Task: estimate the DFT-PBEsol result for diffusion of the Ni vacancy along the Σ5 (210)[001] symmetric tilt grain boundary in fluorite NiSi2 (remark: not checked against measurements).
Answer: ΔE_seg (reference: same defect in bulk NiSi2, negative = segregation favored) -0.96 eV